DFT results

## diamond (C), In_C, charge +1, spin 1, about C3v symmetry, nucleus: C with 4 C at 1.52 to 1.54 Å, 3.67 Å from the atom with the most spin, mean of 6 alike
PBEsol on HSE06 geometries results
isotropic ¹³C hyperfine coupling a: 2.17 MHz
axial ¹³C hyperfine coupling b (A∥ = a + 2b): 0.99 MHz
net spin on the atom (in its Voronoi cell): 0.013 electrons

## 3C-SiC, nearest-neighbor P_Si–B_C pair, 3C polytype, charge +1, spin 1/2, about Cs symmetry, nucleus: C with 4 Si at 1.89 Å, 6.16 Å from the atom with the most spin, mean of 2 alike
PBEsol on HSE06 geometries results
remark: probably depends on the cell's size
isotropic ¹³C hyperfine coupling a: 2.26 MHz
axial ¹³C hyperfine coupling b (A∥ = a + 2b): 2.37 MHz
net spin on the atom (in its Voronoi cell): 0.021 electrons